Compound	Functional	E_form [eV atom⁻¹]
olivine-type Ca2SiSe4	DFT-r2SCAN	-1.55